Calculated properties

Sc–O bond cleavage in ScF2(H2O)-OSc(OH)2(H2O) (a cluster model of Sc2O3) by HF2⁻ in aqueous solution (1 M etchant, 3 more waters treated explicitly, bond from the metal to the incoming group forms first) was studied in r2SCAN-D4/SMD//B3LYP-D4 (remark: this method missed its lab check; includes the metal's uptake of water; the metal may hold too few waters; forms with a further bridge, which can be much lower, were left out), where its third-intermediate free energy relative to infinitely separated reactants (non-water ligand added to the metal, bond still intact, T = 25 °C) equals -118.6 kJ/mol, its G_rel of the 4th TS (Sc–O bond-breaking step, 25 °C, separated reactants as reference) equals -108.3 kJ/mol and its Gibbs free energy of the product complex relative to the separated reactants at 25 °C equals -131.0 kJ/mol.

a free-standing (010) film of 6 cation layers cut from polar orthorhombic (Pca21) Hf0.5Zr0.5O2 (polar axis c, Hf and Zr in alternate planes, 2×1 cell, bare, doped with 1 La for Hf and 1 interstitial H per 53 Å² cell, dopants in the middle layers) was studied in PBEsol on r2SCAN+rVV10 geometries (remark: not checked against measurements; the doped film is only metastable; includes a lasting rearrangement of the host), where its E_sol (from H2O and hexagonal La2O3, releasing m-HfO2) equals -0.494 eV per La and its magnitude of the dopant-induced change in the vacuum potential step across the slab equals 0.39 eV.

Within HSE06 ΔSCF on r2SCAN+rVV10 geometries, a C atom (in C4H9O; bonded to 3 H and C; one of 3 alike) of reacted tBuOH (split into C4H9O (on Hf) and H (on O)) on clean (-111) face of HfO2 in the monoclinic phase (surface coverage 0.76 nm⁻²) (remark: its lab check passed, but had no case like this; other products may be lower) is found to have a binding energy E_b of the carbon 1s level with respect to the vacuum level of the surface without adsorbates (calibrated to one measured line) of 289.95 eV.

Within RPBE//rev-vdW-DF2, the reaction Mo(CH2CHCHCH2)3* → Mo(CH2CHCHCH2)2* + CH2CHCHCH2* on Mo(110) (remark: this method puts whole depositions too far uphill) is found to have a reaction energy with each species adsorbed separately of -0.56 eV.

Within r²SCAN, vacancy-mediated migration of tin in NbN (niobium mononitride) (P-6m2, no. 187) (on the N sublattice, in a pair with one N vacancy) is found to have a Bader charge on Sn in the most stable configuration of -0.62 e, a m_Sn, lowest-energy state of 0 μB, a ΔV_rel (ground state) of 21.9 Å³, a nearest tin-niobium separation in the lowest-energy state of 2.45 Å and a nearest tin-nitrogen separation in the lowest-energy state of 3.02 Å.

A freestanding (001) thin film (t = 1.88 nm) of IrSi (iridium monosilicide) (Pnma, no. 62) (atomic layers: 24, termination: Si on Ir (both surfaces), as-cut outer layer spacing: 0.89 Å) was studied in r²SCAN, where its DOS at E_F equals 0.384 states/(eV atom).

Zn_Al–Si_Al in alpha-aluminium oxide (R-3c, no. 167) (charge -1, spin 1/2, about C1 symmetry, nucleus: Zn with 6 O at 1.92 to 2.20 Å, part of the defect, 3.48 Å from the atom with the most spin) was studied in PBEsol on HSE06 geometries (remark: this charge is never the stable one; the isotropic part lacks core polarization), where its ⁶⁷Zn Fermi contact parameter a equals 15.8 MHz and its axial component (A∥ − A_iso)/2 of the ⁶⁷Zn hyperfine tensor equals 0.29 MHz.

Within PBEsol ΔSCF on r2SCAN+rVV10 geometries, a Cl atom (in Cl2S, which has no bond to the surface; bonded to S; one of 2 alike) of reacted SOCl2 (split into Cl2S (with no bond to the surface) and O (on Si)) on chlorine-passivated Si(100)-2×1 surface with a single Cl on every dimer atom (surface coverage 0.85 nm⁻²) (remark: its lab check passed, but had no case like this; other products may be lower; less sure, as electrons probably drifted into a level that the hole pulls down) is found to have a binding energy E_b of the chlorine 2p3/2 level with respect to the vacuum level of the surface without adsorbates (calibrated to one measured line) of 205.27 eV.

the reaction of MoOCl3 with N2H4 to form MoO(NH2NH)Cl2 and HCl in the gas phase was studied in ωB97M-V//ωB97X-D3(BJ), where its Eckart tunnelling correction κ for the highest-energy TS at 100 °C equals 1, its Eckart tunnelling correction κ for the highest-energy TS at 200 °C equals 1, its Eckart tunnelling correction κ for the highest-energy TS at 300 °C equals 1 and its Eckart tunnelling correction κ for the highest-energy TS at 400 °C equals 1.

Within r²SCAN, the B20 CoSi(001) / TaN(111) / B20 CoSi(001) junction, with 7 atomic planes of N-terminated rock-salt TaN (films in order from the bottom, supercell of 5/12/5 surface cells, strained ≤ 2.7% to match, close-packed rows of each film at 7° then 7° to those of the film below) (remark: an idealized interface; a layer is distorted or partly rebuilt) is found to have an area-normalized net Bader charge of the bottom CoSi slab of -2.4 e/nm², a total Bader net charge of the TaN divided by cross-sectional area of 4.7 e/nm² and a net Bader charge per area of the upper CoSi of -2.3 e/nm².

Within HSE, C_B–Al_B in h-boron nitride (at the measured lattice, charge +1, C1 symmetry, atom: the defect's C, with 3 N as neighbours) is found to have an ω_E (stiffest axis, all other atoms clamped) of 1278 1/cm.

Within HISS, O on N's site with added H near the interface of pseudomorphic Al0.25Ga0.75N on GaN(0001) (3.4 Å into the Al0.25Ga0.75N from interface 1, the Ga face, (0001), of GaN against Al0.25Ga0.75N) (remark: one site in one model; shallow levels aren't counted; its depth differs with its charge) is found to have an equilibrium charge state with E_F = E_VBM of GaN of 2 e and a stable charge state at the CBM of GaN of 0.00 e.

Within B3LYP-D4/C-PCM, the intermediate species in Al–O bond rupture via H3PO4 attack on AlCl2(H2O)-OAl(OH)2(H2O) (a molecular model of Al2O3) in aqueous medium (3 further explicit waters, etchant at 1 mol/L, a path on which the metal first binds the new group; at this point: with the bond whole and a new group other than water on the metal) is found to have a length of the Al–O bond to the leaving group of 1.907 Å.

A C atom (in C6H15O6Si; bonded to H, 2 O and C) of the adsorbed product of the step O-Si(OEt)3* + O3 → O-Si(OEt)2(OCHMe-OOOH)* (earlier: Si(OEt)4 binds at O-H and loses OEt as EtOH) on (101) surface of α-cristobalite SiO2 with a single-silanol density of 4.9 nm⁻² (surface coverage 0.61 nm⁻²) was studied in r2SCAN ΔSCF on r2SCAN+rVV10 geometries (remark: its lab check passed, but had no case like this; the product may have lower forms), where its binding energy E_b of the carbon 1s level with respect to the vacuum level of the surface without adsorbates (calibrated to one measured line) equals 294.13 eV.

Within rev-vdW-DF2, SiCl4* → SiCl3* + Cl* on Br-precovered, Si-terminated tetragonal WSi2(112) (6.4 Br/nm²) (A = 1.24 nm²) (remark: this method missed its lab check on clean surfaces' barriers; the surface itself rearranges; the layer rearranges into a lower form than its reference; the layer has a lower arrangement that the search missed; counts from the reactant's rearranged layer; the top may be too high, as its layer is in a higher form than the reactant's) is found to have an intrinsic activation energy of the surface step, from the adsorbed reactant of 1.80 eV.

The reaction N(surface) + 3 HF(g) → 3 F(surface) + NH3(g) on ZrN(100), starting from the clean surface, with 7.2 N per nm² each exchanged for 3 F (cell area 0.84 nm²) was studied in rev-vdW-DF2//r2SCAN+rVV10 (remark: not checked against measurements; a rebuilt layer, which a real surface needn't reach), where its average reaction energy from zero to this coverage equals -3.51 eV and its mean energy change of the reaction on going from 4.8 nm⁻² to this coverage equals -3.03 eV.

the pre-reaction complex of the gas-phase protolysis MoO(OH)Cl3 + H2O → MoO(OH)2Cl2 + HCl (S = 0) was studied in ωB97M-V//ωB97X-D3(BJ) (remark: not checked against measurements), where its enthalpy minus the summed enthalpies of the isolated reactants, all at 298 K equals -64.8 kJ/mol.

The removal of one surface atom as SiCl4(g) on 4H-SiC(0001), with one H on each top Si atom, after replacing 9.2 H per nm² by Cl (0.98 nm² cell) was studied in r2SCAN+rVV10 (remark: not checked against measurements; a rebuilt layer, which a real surface needn't reach; an upper bound; on the hexagonally stacked one of this polytype's two terraces), where its energy of removal at the most favourable site found, using surface ligands where any are needed equals 7.46 eV.

Within DD-r2SCAN, vanadium at the aluminum position in rhombohedral lanthanum aluminum oxide (R-3c, no. 167) (total magnetic moment 0 μB for q = +2 and 1 μB for q = +1) (remark: such values missed their lab check) is found to have a Franck–Condon shift d_FC in charge state +2, from the geometry of charge state +1 of 0.95 eV, a Huang–Rhys factor for lattice relaxation after the charge-state change +1 → +2, evaluated in charge state +2 of 18, an effective phonon energy ħΩ in charge state +2, along the +2/+1 configuration coordinate of 46 meV, a Franck–Condon shift d_FC in charge state +1, from the geometry of charge state +2 of 0.98 eV, a Huang–Rhys factor for lattice relaxation after the charge-state change +2 → +1, evaluated in charge state +1 of 18 and an effective phonon energy ħΩ in charge state +1, along the +2/+1 configuration coordinate of 46 meV.

Within r2SCAN+rVV10, Gd-doped antipolar orthorhombic Pbca Hf0.5Zr0.5O2 with 12.5% Gd on the cation sites and 3.12% charge-compensating O vacancies on the O sites (epitaxial constraint: polar phase (001), biaxial strain +2%, orientation of lowest energy for this phase, 1 SQS, Hf14Zr14Gd4O62) (remark: not checked against measurements) is found to have an energy relative to the polar orthorhombic Pca2_1 film of -16.3 meV per formula unit.

Within r2SCAN with a full core hole, an O atom (neighbours In at 2.08 Å (which has 5 O), In at 2.12 Å (5 O), In at 2.12 Å (6 O); 2.32 Å from the defect) at an O vacancy (charge +2; the missing O was bonded to 3 In and 1 Ga; nearest metals In at 2.4 Å, In at 2.5 Å, In at 2.5 Å, Ga at 2.5 Å and Ga at 3.2 Å) in amorphous In-Ga-Zn-O (In:Ga:Zn = 1:4:1) (broadened by 1 eV, energy scale aligned to the experimental peak of ZnO) (remark: not checked against measurements; a learned potential made the glass; includes a lasting rearrangement of the glass) is found to have an O K-edge σ_abs at peak 1 of 2 of 1.41 Mb and a cross section at the 2nd of 2 maxima in the O K-edge NEXAFS of 0.72 Mb.

Within r2SCAN+rVV10, the ligand transfer O* + Hacnac → O-H* + acnac* (acnac = 4-iminopent-2-en-2-olate), which hands acnac to a top Y atom (originally bonded to 5 O) on bare bixbyite-type Y2O3(111) (cell area 1.94 nm²) (remark: not checked against measurements) is found to have a binding energy of the reactant on the surface before reaction (negative if bound) of -1.92 eV.

V solute in Al1 Mo3 (Pm-3n, no. 223) (chemical potentials bounded by the elemental phases or spontaneous vacancy formation, competing compounds not considered) was studied in RPBE on r2SCAN geometries (remark: the same calculation in r2SCAN missed its lab check; this route is in doubt), where its equilibrium activation energy for diffusion by the Mo vacancy mechanism, relative to its most stable site (Mo-rich limit) equals 6.13 eV and its equilibrium activation energy for diffusion by the Mo vacancy mechanism, relative to its most stable site (Al-rich limit) equals 5.82 eV.

Within optB86b-vdW, a van der Waals heterostructure of monolayer PtSe2 on polar monolayer Al2Se3 (α-In2Se3 structure) ((1×1)/(1×1) heterostructure, polar layer lattice-matched by strain and polarized away from the PtSe2 on its six-coordinate side) (remark: not checked against measurements) is found to have a VB edge position relative to E_vac on the upper side of -5.791 eV and a vacuum-aligned CBM (top-side vacuum reference) of -5.068 eV.

A C atom (in C5H16NSi2; bonded to 3 H and Si; one of 5 alike) of reacted SiMe3(NHSiMe3) (split into C5H16NSi2 (on Pt) and CH3 (on Pt)) on bare Pt(111) (coverage 0.94 per nm²) was studied in r2SCAN ΔSCF on r2SCAN+rVV10 geometries (remark: its lab check passed, but had no case like this; other products may be lower), where its C 1s core-level binding energy (CLBE, Fermi-level reference, aligned to one measured peak) equals 283.56 eV.

A Cl atom (in Cl4W; bonded to W, and to 2 Co of the surface; Cl-W 2.43 Å, Cl-surface Co 2.49 to 2.55 Å) of reacted WCl6 (split into Cl4W (on Co) and 2 × Cl (on Co)) on bare Co(0001) (coverage 1.19 per nm²) was studied in RPBE ΔSCF on r2SCAN+rVV10 geometries (remark: its lab check passed, but had no case like this; other products may be lower), where its Cl 2p3/2 core-level binding energy (CLBE, Fermi-level reference, aligned to one measured peak) equals 199.10 eV.

Within r²SCAN, H_i–Mo_W in 2H-tungsten disulphide (2H polytype, at the measured lattice, charge 0, Cs symmetry, local vibrational mode: the 4th highest of 4, mostly of atoms other than the defect's H, in a phonon gap) (remark: its lab check passed, but had no case like this) is found to have a H→D isotope shift of the defect's harmonic vibrational frequency of -6.6 1/cm, a harmonic H/D frequency ratio with the defect's H replaced by D of 1.028 and a harmonic isotope shift for ³²S → ³⁴S at an S atom 1.40 Å from the defect's H of -5.5 1/cm.

Within r²SCAN, SrF2 (strontium fluoride) (Fm-3m, no. 225) (cubic fluorite, shear plane (001), shear direction [110], all other σ_ij = 0) is found to have an ε_⊥ (normal to the slip plane) at shear strain γ = 21% of 1.0 %.

gaseous Ni(EtCp)(OH) (name: (ethylcyclopentadienyl)(hydroxo)nickel) was studied in binary-encounter-Bethe (BEB) theory on G0W0 levels//ωB97X-D3(BJ) (remark: not checked against measurements), where its maximum total ionisation cross section by electron impact equals 22.3 Å² and its electron kinetic energy at the ionisation cross-section peak (E_peak) equals 85 eV.

Ni on Sn's site in rutile SnO2 (P42/mnm) (charge +1, spin 1/2, about C2v symmetry, nucleus: Sn with 6 O at 2.06 to 2.09 Å, 4.89 Å from the atom with the most spin, mean of 4 alike) was studied in r2SCAN on HSE06 geometries (remark: the isotropic part lacks core polarization), where its isotropic ¹¹⁹Sn hyperfine coupling constant A_iso equals 17.5 MHz and its anisotropic ¹¹⁹Sn hyperfine coupling constant b (A∥ = a + 2b) equals -0.31 MHz.

AlH(CH3)2 adsorbed on Al-terminated θ-CuAl2(001) precovered with 1.1 iPr-amd per nm² (1.83 nm² cell, iPr-amd: N,N'-diisopropylacetamidinate) was studied in rev-vdW-DF2, where its shortest adsorbate-surface Al-Al bond length equals 2.77 Å, its d_min(H–Al), adsorbate H to surface Al equals 1.74 Å, its longest Al–C bond in the adsorbed species equals 1.99 Å and its r(Al–H) within the adsorbate equals 1.73 Å.

Li on In's site in InAlP2 (P-4m2) was studied in DD-RSH-CAM (remark: may be too deep), where its transition level ε(0/-1) measured from the VBM equals 0.38 eV, its transition level ε(0/-1) measured down from the CBM equals 2.00 eV, its transition level ε(-1/-2) measured from the VBM equals 0.70 eV and its transition level ε(-1/-2) measured down from the CBM equals 1.67 eV.